Calculated properties

Formula & Space group & Method & Remark & Enthalpy of formation [eV atom⁻¹] \\
\hline
La$_2$Ni$_3$PdAu$_3$ & No. 8 & WC & doubtful: it includes the strain energy of another functional's geometry & -0.49 \\
BaSn$_2$Te$_3$ & No. 2 & r2SCAN meta-GGA & doubtful: it includes the strain energy of another functional's geometry & -0.81 \\